Simulation summary

## cubic Li$_6$PO$_5$Br in F$\bar{4}$3m, No. 216, +0.5% biaxial strain in the (001) plane
PBEsol results
average volume per atom: 11 Å3/atom